Computed values

1. Ga2PtY2 (C2/m, no. 12), (0 1 0) facet, 6.4 Å film: r²SCAN average nearest-neighbor distance ⟨d_NN⟩ 2.700 Å, film thickness (nucleus to nucleus) 4.706 Å, min. internuclear distance 2.472 Å
2. CInZr6 (R-3, no. 148), (11-20) facet, 4.3 Å film: r²SCAN average nearest-neighbor distance ⟨d_NN⟩ 2.308 Å, film thickness (nucleus to nucleus) 3.243 Å, min. internuclear distance 2.129 Å
3. AgLiMoO4 (I-4, no. 82), (1 0 0) facet, 10.1 Å film: HSE average nearest-neighbor distance ⟨d_NN⟩ 1.852 Å, film thickness (nucleus to nucleus) 10.07 Å, min. internuclear distance 1.735 Å
4. As2K (C2/m, no. 12), (1 1 0) facet, 13.7 Å film: HSE average nearest-neighbor distance ⟨d_NN⟩ 2.717 Å, film thickness (nucleus to nucleus) 13.49 Å, min. internuclear distance 2.254 Å
5. FeGaPt3 (C2/c, no. 15), (0 0 1) facet, 6.6 Å film: r²SCAN average nearest-neighbor distance ⟨d_NN⟩ 2.545 Å, film thickness (nucleus to nucleus) 4.595 Å, min. internuclear distance 2.472 Å
6. AsAuTe (P-1, no. 2), (1 0 0) facet, 11.8 Å film: GGA-PBEsol average nearest-neighbor distance ⟨d_NN⟩ 2.523 Å, film thickness (nucleus to nucleus) 10.42 Å, min. internuclear distance 2.438 Å
7. AgGe2Sr2 (C2/m, no. 12), (0 1 0) facet, 9.3 Å film: r²SCAN average nearest-neighbor distance ⟨d_NN⟩ 2.780 Å, film thickness (nucleus to nucleus) 7.063 Å, min. internuclear distance 2.385 Å
8. Ag5Ba6Pd (Cmmm, no. 65), (0 1 0) facet, 16.7 Å film: r²SCAN average nearest-neighbor distance ⟨d_NN⟩ 3.360 Å, film thickness (nucleus to nucleus) 14.22 Å, min. internuclear distance 3.241 Å
9. RhRuSi2Sr (I-4m2, no. 119), (1 0 0) facet, 8.3 Å film: r²SCAN average nearest-neighbor distance ⟨d_NN⟩ 2.501 Å, film thickness (nucleus to nucleus) 6.685 Å, min. internuclear distance 2.292 Å
10. HfZr2 (P6/mmm), (10-10) surface, 8.6 Å film: r²SCAN average nearest-neighbor distance ⟨d_NN⟩ 2.922 Å, film thickness (nucleus to nucleus) 7.117 Å, min. internuclear distance 2.820 Å
11. GaNi4Pt4 (I4/mmm, no. 139), (1 0 0) facet, 7.8 Å film: GGA-PBEsol average nearest-neighbor distance ⟨d_NN⟩ 2.479 Å, film thickness (nucleus to nucleus) 6.522 Å, min. internuclear distance 2.396 Å
12. BaGaPd2 (R-3m, no. 166), (11-20) facet, 13.1 Å film: r²SCAN average nearest-neighbor distance ⟨d_NN⟩ 2.734 Å, film thickness (nucleus to nucleus) 11.57 Å, min. internuclear distance 2.536 Å
13. D019 Ir3W, (10-11) facet, 6.4 Å film: r²SCAN average nearest-neighbor distance ⟨d_NN⟩ 2.613 Å, film thickness (nucleus to nucleus) 5.681 Å, min. internuclear distance 2.589 Å
14. Cu2InSSe2 (Cc, no. 9), (0 1 0) facet, 11.7 Å film: r²SCAN average nearest-neighbor distance ⟨d_NN⟩ 2.324 Å, film thickness (nucleus to nucleus) 10.17 Å, min. internuclear distance 2.187 Å
15. MgLaIrGe2 (I-4m2), (100) surface, 6.2 Å film: r²SCAN average nearest-neighbor distance ⟨d_NN⟩ 2.643 Å, film thickness (nucleus to nucleus) 4.881 Å, min. internuclear distance 2.460 Å
16. Au3Cu7 (C2/m), (100) surface, 13.3 Å film: r²SCAN average nearest-neighbor distance ⟨d_NN⟩ 2.594 Å, film thickness (nucleus to nucleus) 11.83 Å, min. internuclear distance 2.573 Å
17. vacancy-ordered double perovskite Cl6Rb2Zr (Fm-3m, no. 225), (1 1 1) facet, 17.5 Å film: HSE average nearest-neighbor distance ⟨d_NN⟩ 2.711 Å, film thickness (nucleus to nucleus) 14.81 Å, min. internuclear distance 2.450 Å
18. AlC2GaTa4 (P-6m2, no. 187), (11-20) facet, 6.2 Å film: r²SCAN average nearest-neighbor distance ⟨d_NN⟩ 2.233 Å, film thickness (nucleus to nucleus) 4.610 Å, min. internuclear distance 2.047 Å
19. Co2Ni3 (I4/mmm), (110) surface, 3.4 Å film: GGA-PBEsol average nearest-neighbor distance ⟨d_NN⟩ 2.332 Å, film thickness (nucleus to nucleus) 1.630 Å, min. internuclear distance 2.305 Å
20. BaLaPd2P2 (P-3m1), (11-20) surface, 10.5 Å film: r²SCAN average nearest-neighbor distance ⟨d_NN⟩ 2.646 Å, film thickness (nucleus to nucleus) 8.838 Å, min. internuclear distance 2.372 Å
21. Ag2Ca3Mg (P4/mmm, no. 123), (1 1 0) facet, 10.3 Å film: r²SCAN average nearest-neighbor distance ⟨d_NN⟩ 3.090 Å, film thickness (nucleus to nucleus) 7.982 Å, min. internuclear distance 2.985 Å
22. CaI2 (R-3m, no. 166), ultrathin sheet, 4 layers: HSE06+D3 average nearest-neighbor distance ⟨d_NN⟩ 3.145 Å, vertical height h between the lowest and highest atoms 25.21 Å, average interlayer distance d 7.229 Å
23. O8Ti3W (Immm, no. 71), (0 0 1) facet, 10.0 Å film: r²SCAN average nearest-neighbor distance ⟨d_NN⟩ 1.906 Å, film thickness (nucleus to nucleus) 9.127 Å, min. internuclear distance 1.805 Å
24. HfN5Nb4 (I4/m, no. 87), (1 0 0) facet, 7.0 Å film: r²SCAN average nearest-neighbor distance ⟨d_NN⟩ 2.116 Å, film thickness (nucleus to nucleus) 6.510 Å, min. internuclear distance 2.048 Å
25. HfNbTa (P3m1, no. 156), (11-20) facet, 7.0 Å film: r²SCAN average nearest-neighbor distance ⟨d_NN⟩ 2.776 Å, film thickness (nucleus to nucleus) 4.600 Å, min. internuclear distance 2.719 Å
26. Mn2Si2Y (I4/mmm, no. 139), (1 0 0) facet, 5.8 Å film: GGA-PBEsol average nearest-neighbor distance ⟨d_NN⟩ 2.437 Å, film thickness (nucleus to nucleus) 3.862 Å, min. internuclear distance 2.289 Å
27. Mg4Sn3 (Immm, no. 71), (1 0 0) facet, 6.5 Å film: r²SCAN average nearest-neighbor distance ⟨d_NN⟩ 2.991 Å, film thickness (nucleus to nucleus) 5.398 Å, min. internuclear distance 2.945 Å
28. Nb4Ru5Ta (P4/m, no. 83), (1 0 1) facet, 11.2 Å film: r²SCAN average nearest-neighbor distance ⟨d_NN⟩ 2.579 Å, film thickness (nucleus to nucleus) 10.46 Å, min. internuclear distance 2.463 Å
29. OSn (Pca21, no. 29), ultrathin sheet, 2 layers: r2SCAN+rVV10 average nearest-neighbor distance ⟨d_NN⟩ 2.105 Å, vertical height h between the lowest and highest atoms 8.239 Å, average interlayer distance d 5.662 Å
30. BeMgSe2 (I-42d, no. 122), (1 1 0) facet, 4.0 Å film: HSE average nearest-neighbor distance ⟨d_NN⟩ 2.228 Å, film thickness (nucleus to nucleus) 2.593 Å, min. internuclear distance 2.122 Å
31. Cl2Fr4O (I4/mmm, no. 139), (1 0 0) facet, 14.5 Å film: HSE average nearest-neighbor distance ⟨d_NN⟩ 3.082 Å, film thickness (nucleus to nucleus) 12.36 Å, min. internuclear distance 2.717 Å
32. Al3In2P4Sb (R3m, no. 160), (11-20) facet, 4.1 Å film: HSE average nearest-neighbor distance ⟨d_NN⟩ 2.384 Å, film thickness (nucleus to nucleus) 3.018 Å, min. internuclear distance 2.286 Å